| formula | symmetry | system | functional | remark | result |
|---|---|---|---|---|---|
| NbIr3 | Pm-3m | - | PBEsol+DMFT | - | largest lasting moment of a d shell in the paramagnet 0.020 μB; largest instantaneous moment of a d shell 1.692 μB; mass enhancement of the quasiparticles 1.010 |
| Li3RhO4 | Cmmm | +1% biaxial strain in the (010) plane | PBEsol+DMFT | - | largest lasting moment of a d shell in the paramagnet 1.134 μB; largest instantaneous moment of a d shell 1.716 μB |
| BaSrLaRuO6 | R3 | +1.5% uniaxial strain along [11-20] | PBEsol+DMFT | not the ground state | largest lasting moment of a d shell in the paramagnet 2.400 μB; largest instantaneous moment of a d shell 2.709 μB |
| W2TiAl | P4_2/mmc | - | PBEsol+DMFT | - | largest lasting moment of a d shell in the paramagnet 0.194 μB; largest instantaneous moment of a d shell 1.625 μB; mass enhancement of the quasiparticles 1.089 |
| V2In | I4/mmm | - | PBEsol+DMFT | - | largest lasting moment of a d shell in the paramagnet 0.303 μB; largest instantaneous moment of a d shell 1.942 μB; mass enhancement of the quasiparticles 1.389 |
| Ta2MoSe4Te2 | P3m1 | - | PBEsol+DMFT | - | largest lasting moment of a d shell in the paramagnet 0.091 μB; largest instantaneous moment of a d shell 1.798 μB; mass enhancement of the quasiparticles 1.019 |
| MoV2S6 | R-3 | +1.6% uniaxial strain along [11-20] | PBEsol+DMFT | - | largest lasting moment of a d shell in the paramagnet 0.386 μB; largest instantaneous moment of a d shell 1.855 μB; mass enhancement of the quasiparticles 1.324 |
| palladium diantimonide | Pnnm | - | PBEsol+DMFT | - | largest lasting moment of a d shell in the paramagnet 0.020 μB; largest instantaneous moment of a d shell 0.774 μB; mass enhancement of the quasiparticles 1.009 |
| Ti3GaN2 | P6_3/mmc | - | PBEsol+DMFT | - | largest lasting moment of a d shell in the paramagnet 0.118 μB; largest instantaneous moment of a d shell 1.529 μB; mass enhancement of the quasiparticles 1.196 |
| Co2RuSi2 | I4/mmm | - | PBEsol+DMFT | - | largest lasting moment of a d shell in the paramagnet 0.353 μB; largest instantaneous moment of a d shell 1.528 μB; mass enhancement of the quasiparticles 1.435 |
| MnAu5 | P-62m | +4.5% shear strain between [0001] and [1-100] | PBEsol+DMFT | - | largest lasting moment of a d shell in the paramagnet 3.945 μB; largest instantaneous moment of a d shell 4.021 μB |
| YRuPO | P4/nmm | - | PBEsol+DMFT | - | largest lasting moment of a d shell in the paramagnet 0.062 μB; largest instantaneous moment of a d shell 1.441 μB; mass enhancement of the quasiparticles 1.085 |
| Ti2CS | R3m | on the lattice of Hf2CS | PBEsol+DMFT | - | largest lasting moment of a d shell in the paramagnet 0.020 μB; largest instantaneous moment of a d shell 1.549 μB; mass enhancement of the quasiparticles 1.158 |
| Mo2C | P-3m1 | - | PBEsol+DMFT | - | largest lasting moment of a d shell in the paramagnet 0.080 μB; largest instantaneous moment of a d shell 1.749 μB; mass enhancement of the quasiparticles 1.107 |
| Fe3Ag3O4 | R-3m | on the lattice of Ag3Au3O4 | PBEsol+DMFT | - | largest lasting moment of a d shell in the paramagnet 3.691 μB; largest instantaneous moment of a d shell 3.737 μB |
| Ba2CuO3 | Immm | - | PBEsol+DMFT | - | largest lasting moment of a d shell in the paramagnet 0.052 μB; largest instantaneous moment of a d shell 0.689 μB; mass enhancement of the quasiparticles 1.201 |